- hydroxyl-terminated alpha-Al₂O₃(11̄02) with 4.1 terminal and 4.1 bridging OH groups per square nanometer, surface Al atom (bonded to 6 O; 1.6 Å below the adsorbate-free surface's top heavy atom) beside reacted H2S (split into SH (on Al) and H (on O)), adsorbed at an areal density of 0.82/nm²: PBEsol ΔSCF on r2SCAN+rVV10 geometries (remark: its lab check passed, but had no case like this; other products may be lower) core-level Al 2p3/2 binding-energy shift (relative to the substrate's own line) 0.26 eV